Computed values

With r2SCAN, we obtain for Co2NbZr2 in Immm, #71 (+1.2% (001) biaxial strain) a volume of 17.0 Å³/atom. Calculations on ordered Si0.5Ge0.5 in I2_12_12_1, #24 with MACE-MPA-0 (machine-learned potential) yield a volume of 21.7 Å³/atom. Calculations on full-Heusler HfPd2Sn with PBEsol yield a volume of 17.3 Å³/atom. With r2SCAN, we obtain for antiperovskite AlNTi3 a volume of 13.9 Å³/atom. Calculations on AgCu4Sn in F-43m, #216 with HSE06 yield a volume of 14.6 Å³/atom. Calculations on WAuSe4 in P2/m with r2SCAN yield a volume of 24.1 Å³/atom. Calculations on AlAsB3N3 in R3m, #160 with GFN1-xTB (tight binding) yield a volume of 9.1 Å³/atom. With PBEsol, we obtain for Al3CoNiRu in P4mm, #99 a volume of 12.1 Å³/atom. Calculations on GeHfO8Si2 in Cmm2, #35 (at a pressure of 4.5 GPa) with r²SCAN-L yield a volume of 9.2 Å³/atom. Calculations on CaRhCoP2 in I-4m2 with MS-PBEl yield a volume of 15.1 Å³/atom. Calculations on CrSe2 in Cmcm, #63 with LDA yield a volume of 18.3 Å³/atom. With HSE06, we obtain for KHg2BSe2S2 in Pmn21 a volume of 24.1 Å³/atom. With TM, we obtain for HfV4W in F-43m a volume of 15.0 Å³/atom. With CAM-B3LYP+SOC, we obtain for In3GaP3Sb in Pm a volume of 26.4 Å³/atom. With r²SCAN-L, we obtain for CaTe2 in I4/mcm, #140 a volume of 31.2 Å³/atom. With rVV10, we obtain for HfMoS3Te in P3m1 a volume of 21.9 Å³/atom. With PBEsol, we obtain for RhTa3W2 in P4/mmm, #123 a volume of 16.3 Å³/atom. With r2SCAN, we obtain for ordered In0.5Ga0.125Al0.375Sb in I-4m2, #119 a volume of 32.1 Å³/atom. With HSE06, we obtain for Y4Rh3Pd in P4/mmm a volume of 20.2 Å³/atom. Calculations on Li2SiSrTe4 in I-42m, #121 (+2.4% (001) biaxial strain) with MACE-MPA-0 (machine-learned potential) yield a volume of 30.7 Å³/atom. With PBEsol, we obtain for TaNi in P4/nmm (+0.75% biaxial strain in the (001) plane) a volume of 14.2 Å³/atom. With PBEsol, we obtain for Ga2NbRh3 in P4/mmm, #123 a volume of 14.0 Å³/atom. Calculations on Cu4LaPd in F-43m, #216 with LDA yield a volume of 14.4 Å³/atom. With HSE06, we obtain for ordered Hf0.5Ti0.5Mo3 in Cmmm, #65 a volume of 15.9 Å³/atom.